DFT results

r2SCAN predicts that a substitutional vanadium impurity at the C site in 4H-SiC (4H structure, vanadium shifted off the quasicubic carbon site to an interstitial-like position next to the vacancy, charge state +3) has an on-site IFC of V (softest axis) of 25.2 eV/Å², a V self-force constant in the principal direction of intermediate stiffness of 31.2 eV/Å² and a largest eigenvalue of the on-site force-constant matrix of V of 31.4 eV/Å².